Calculated properties

Calculations on FeCu3 (P4/mmm) with r²SCAN yield an unscreened Drude plasma frequency ħω_p of 5.51 eV, a minimum unscreened plasma energy over polarizations of 4.60 eV, an energy of the lowest plasmon mode of 11.15 eV, a plasmonic quality factor −ε_1/ε_2 at 633 nm of 0.66, a solar energy absorption of an opaque layer of 28 % and a luminous transmittance T_lum for a 10 nm thin film of 25 %. With r²SCAN, we obtain for Sr2Ir4Sn3Bi (P-4m2) an unscreened Drude plasma frequency ħω_p of 3.30 eV, a minimum unscreened plasma energy over polarizations of 1.90 eV, an energy of the lowest plasmon mode of 12.40 eV, a plasmonic quality factor −ε_1/ε_2 at 633 nm of 0.46, a solar energy absorption of an opaque layer of 41 % and a luminous transmittance T_lum for a 10 nm thin film of 35 %. With r²SCAN, we obtain for Ba2Ag5Ge3 (P-4m2) an unscreened Drude plasma frequency ħω_p of 3.57 eV, a minimum unscreened plasma energy over polarizations of 1.64 eV, an energy of the lowest plasmon mode of 9.84 eV, a plasmonic quality factor −ε_1/ε_2 at 633 nm of 0.09, a solar energy absorption of an opaque layer of 41 % and a luminous transmittance T_lum for a 10 nm thin film of 25 %. Calculations on ZrTa2Te6 (C2/m) with r²SCAN+rVV10 yield an unscreened Drude plasma frequency ħω_p of 3.41 eV, a minimum unscreened plasma energy over polarizations of 1.66 eV, an energy of the lowest plasmon mode of 17.95 eV, a solar energy absorption of an opaque layer of 57 %, a luminous transmittance T_lum for a 10 nm thin film of 56 % and an energy width ΔE of the hyperbolic window of 0.00 eV. Calculations on Ti5Fe4Ni (P4/mmm) with r²SCAN yield an unscreened Drude plasma frequency ħω_p of 3.86 eV, a minimum unscreened plasma energy over polarizations of 3.37 eV, an energy of the lowest plasmon mode of 15.76 eV, a solar energy absorption of an opaque layer of 44 %, a luminous transmittance T_lum for a 10 nm thin film of 20 % and an energy width ΔE of the hyperbolic window of 0.00 eV. With r²SCAN, we obtain for Ag8Zn2In (C2/m) an unscreened Drude plasma frequency ħω_p of 7.90 eV, a minimum unscreened plasma energy over polarizations of 7.44 eV, a plasmonic quality factor −ε_1/ε_2 at 633 nm of 2.9, a solar energy absorption of an opaque layer of 15 %, a luminous transmittance T_lum for a 10 nm thin film of 40 % and an energy width ΔE of the hyperbolic window of 0.00 eV. Calculations on Ta4Ni9Cu3 (Pmm2) with r²SCAN yield an unscreened Drude plasma frequency ħω_p of 3.55 eV, a minimum unscreened plasma energy over polarizations of 3.13 eV, an energy of the lowest plasmon mode of 15.90 eV, a solar energy absorption of an opaque layer of 44 %, a luminous transmittance T_lum for a 10 nm thin film of 16 % and an energy width ΔE of the hyperbolic window of 0.00 eV. With r²SCAN, we obtain for Y4PtCu3 (Pmm2) an unscreened Drude plasma frequency ħω_p of 3.71 eV, a minimum unscreened plasma energy over polarizations of 2.70 eV, an energy of the lowest plasmon mode of 12.37 eV, a plasmonic quality factor −ε_1/ε_2 at 633 nm of 0.80, a solar energy absorption of an opaque layer of 38 % and a luminous transmittance T_lum for a 10 nm thin film of 41 %. With r²SCAN, we obtain for Ca2Pd3Sb2 (C2/m) an unscreened Drude plasma frequency ħω_p of 3.74 eV, a minimum unscreened plasma energy over polarizations of 2.34 eV, an energy of the lowest plasmon mode of 13.22 eV, a plasmonic quality factor −ε_1/ε_2 at 633 nm of 0.03, a solar energy absorption of an opaque layer of 49 % and a luminous transmittance T_lum for a 10 nm thin film of 37 %. With r²SCAN+rVV10, we obtain for Y8CTe3S3 (R-3m) an unscreened Drude plasma frequency ħω_p of 2.56 eV, a minimum unscreened plasma energy over polarizations of 1.34 eV, an energy of the lowest plasmon mode of 16.28 eV, a solar energy absorption of an opaque layer of 55 %, a luminous transmittance T_lum for a 10 nm thin film of 46 % and an energy width ΔE of the hyperbolic window of 0.00 eV. Calculations on MgPt2Sn2 (Pmmn) with r²SCAN yield an unscreened Drude plasma frequency ħω_p of 5.40 eV, a minimum unscreened plasma energy over polarizations of 3.59 eV, an energy of the lowest plasmon mode of 15.15 eV, a plasmonic quality factor −ε_1/ε_2 at 633 nm of 0.44, a solar energy absorption of an opaque layer of 37 % and a luminous transmittance T_lum for a 10 nm thin film of 28 %. Calculations on Ba4MgIn2 (R-3m) with r²SCAN yield an unscreened Drude plasma frequency ħω_p of 1.90 eV, a minimum unscreened plasma energy over polarizations of 1.77 eV, an energy of the lowest plasmon mode of 8.47 eV, a solar energy absorption of an opaque layer of 49 %, a luminous transmittance T_lum for a 10 nm thin film of 31 % and an energy width ΔE of the hyperbolic window of 0.00 eV. With r²SCAN, we obtain for Y2Mg5 (Ibam) an unscreened Drude plasma frequency ħω_p of 3.27 eV, a minimum unscreened plasma energy over polarizations of 3.01 eV, an energy of the lowest plasmon mode of 11.19 eV, a plasmonic quality factor −ε_1/ε_2 at 633 nm of 0.91, a solar energy absorption of an opaque layer of 31 % and a luminous transmittance T_lum for a 10 nm thin film of 38 %. Calculations on Ba2ZnNbO6 (Fm-3m) with r²SCAN yield an unscreened Drude plasma frequency ħω_p of 2.39 eV, an energy of the lowest plasmon mode of 1.58 eV, a spectral width of the transmission window above the plasmon of 0.10 eV, a solar energy absorption of an opaque layer of 72 %, a luminous transmittance T_lum for a 10 nm thin film of 98 % and an average interband ε₂ between 800 and 2500 nm of 4.1. With r²SCAN, we obtain for AlB2-type holmium diboride an unscreened Drude plasma frequency ħω_p of 5.43 eV, a minimum unscreened plasma energy over polarizations of 5.07 eV, an energy of the lowest plasmon mode of 1.35 eV, a spectral width of the transmission window above the plasmon of 0.00 eV, a solar energy absorption of an opaque layer of 53 % and a luminous transmittance T_lum for a 10 nm thin film of 49 %. With r²SCAN+rVV10, we obtain for La2GaBi (Cmcm) an unscreened Drude plasma frequency ħω_p of 1.79 eV, a minimum unscreened plasma energy over polarizations of 0.82 eV, an energy of the lowest plasmon mode of 11.31 eV, a solar energy absorption of an opaque layer of 57 %, a luminous transmittance T_lum for a 10 nm thin film of 31 % and an energy width ΔE of the hyperbolic window of 0.00 eV. Calculations on VMo2Si (Ama2) with r²SCAN yield an unscreened Drude plasma frequency ħω_p of 4.27 eV, a minimum unscreened plasma energy over polarizations of 4.08 eV, an energy of the lowest plasmon mode of 21.92 eV, a solar energy absorption of an opaque layer of 38 %, a luminous transmittance T_lum for a 10 nm thin film of 12 % and an energy width ΔE of the hyperbolic window of 0.00 eV. Calculations on Sr2Pt3AlGe4 (P-4m2) with r²SCAN yield an unscreened Drude plasma frequency ħω_p of 4.83 eV, a minimum unscreened plasma energy over polarizations of 3.41 eV, an energy of the lowest plasmon mode of 13.86 eV, a plasmonic quality factor −ε_1/ε_2 at 633 nm of 0.31, a solar energy absorption of an opaque layer of 41 % and a luminous transmittance T_lum for a 10 nm thin film of 38 %. With r²SCAN, we obtain for La4Mg7Ge6 (C2/m) an unscreened Drude plasma frequency ħω_p of 1.78 eV, a minimum unscreened plasma energy over polarizations of 1.32 eV, an energy of the lowest plasmon mode of 13.33 eV, a solar energy absorption of an opaque layer of 51 %, a luminous transmittance T_lum for a 10 nm thin film of 22 % and an energy width ΔE of the hyperbolic window of 0.00 eV. With r²SCAN, we obtain for La2IrPdAs2O2 (P-4m2) an unscreened Drude plasma frequency ħω_p of 3.65 eV, a minimum unscreened plasma energy over polarizations of 0.44 eV, an energy of the lowest plasmon mode of 1.67 eV, a spectral width of the transmission window above the plasmon of 0.25 eV, a solar energy absorption of an opaque layer of 56 % and a luminous transmittance T_lum for a 10 nm thin film of 55 %. Calculations on MgZrTa (Cmme) with r²SCAN yield an unscreened Drude plasma frequency ħω_p of 4.17 eV, a minimum unscreened plasma energy over polarizations of 2.43 eV, an energy of the lowest plasmon mode of 17.64 eV, a plasmonic quality factor −ε_1/ε_2 at 633 nm of 0.53, a solar energy absorption of an opaque layer of 32 % and a luminous transmittance T_lum for a 10 nm thin film of 23 %. Calculations on Ti2PtGa (P4/mmm) with r²SCAN yield an unscreened Drude plasma frequency ħω_p of 3.51 eV, a minimum unscreened plasma energy over polarizations of 2.80 eV, an energy of the lowest plasmon mode of 13.58 eV, a plasmonic quality factor −ε_1/ε_2 at 633 nm of 0.05, a solar energy absorption of an opaque layer of 39 % and a luminous transmittance T_lum for a 10 nm thin film of 24 %. With r²SCAN, we obtain for NiPt2Cu (P4/mmm) an unscreened Drude plasma frequency ħω_p of 6.45 eV, a minimum unscreened plasma energy over polarizations of 6.13 eV, a plasmonic quality factor −ε_1/ε_2 at 633 nm of 0.59, a solar energy absorption of an opaque layer of 28 %, a luminous transmittance T_lum for a 10 nm thin film of 21 % and an energy width ΔE of the hyperbolic window of 0.00 eV. Calculations on CaPt2Ge2 (P4/nmm) with r²SCAN yield an unscreened Drude plasma frequency ħω_p of 4.88 eV, a minimum unscreened plasma energy over polarizations of 2.03 eV, an energy of the lowest plasmon mode of 15.01 eV, a plasmonic quality factor −ε_1/ε_2 at 633 nm of 0.85, a solar energy absorption of an opaque layer of 34 % and a luminous transmittance T_lum for a 10 nm thin film of 38 %.